| crystal | space group | system | theory | remark | result |
|---|---|---|---|---|---|
| monoclinic In$_{3}$GaTe$_{2}$Se$_{2}$ | Pm, #6 | 2D sheet, thickness of 2 layers | r²SCAN+D4+SOC | - | calculated E$_{g}$^dir 1.110 eV |
| orthorhombic CaPt$_{2}$In$_{7}$ | Fmmm, #69 | Zn$_\text{In}$ (12-fold site), substitution level 1/21 | r2SCAN | - | lattice constant a 6.524 Å; b lattice parameter 6.523 Å; c-axis lattice parameter 21.53 Å; mean dopant–neighbour distance over the 12 closest atoms 3.210 Å; relative change in mean atomic volume -1.113 % |
| BaHfV2O8 | P-3m1 | Nb substituting for V, 1 in 6 | PBEsol | - | calculated widest DOS gap near the Fermi level E$_{F}$ 3.225 eV; calculated E$_{gap}$ (HOMO-LUMO) 3.225 eV |
| tetragonal VO (1 0 0) | P4/nmm, #129 | 12.6 Å slab | WC | - | work function φ 3.1 eV |
| monoclinic ScPd$_{6}$Ga$_{2}$ (0 1 0) | C2/m, #12 | 9.0 Å slab | PBEsol | - | DOS near E$_{F}$ (about ±0.2 eV) 0.499 states/eV per atom |
| cubic Cr$_{4}$GeSe$_{8}$ | F$\bar{4}$3m, #216 | Ge$_\text{Se}^{0}$ (3-fold site), 26 atoms per supercell | PBEsol+DMFT | - | highest long-lived on-site d-electron moment in the paramagnetic (PM) phase 3.122 Bohr magnetons; largest instantaneous d-electron local moment 3.366 Bohr magnetons |
| orthorhombic Ni$_{5}$Ru$_{3}$ | Amm2, #38 | - | PBEsol | - | ΔE$_{f}$ 0.1 eV/atom |
| triclinic Pb$_{8}$S$_{4}$SeTe$_{3}$ | P$\bar{1}$, #2 | Pb$_\text{S}^{0}$ (site 1 of 2), 32-atom supercell, referenced to the pure elements | AM05 | doubtful: it includes the strain energy of another functional's geometry | formation enthalpy 2.8 eV |
| TiTa2Ge6 | C222 | (001) surface, 20.2 Å film | SOGGA | doubtful: it includes the strain energy of another functional's geometry | surface energy σ 2.3 J m⁻² |
| cubic MgCe | Pm$\bar{3}$m, #221 | Mg$_\text{Ce}^{0}$, 32-atom simulation cell, Ce-rich chemical potentials | PBEsol | doubtful | formation enthalpy -0.8 eV |
| rhombohedral KClF$_{6}$ | R$\bar{3}$, #148 | - | PBEsol | - | θ$_{D}$ from the mean sound velocity 227.4 K |
| LiLa2FeO6 | R-3 | Sr substituting for La, 1 in 8 | PBEsol+DMFT | not the ground state | highest long-lived on-site d-electron moment in the paramagnetic (PM) phase 2.782 Bohr magnetons; largest instantaneous d-electron local moment 3.063 Bohr magnetons |